Calculated properties

single tungsten adatom on Cu(100) whose surface layer is a quarter Zn / r2SCAN+rVV10 (remark: this method missed its lab check on metal adatoms; functionals disagree on its spin; the added element's arrangement is assumed; one such structure, met by chance) / adsorption energy from the free atom, once it has entered or rearranged the surface: -4.927 eV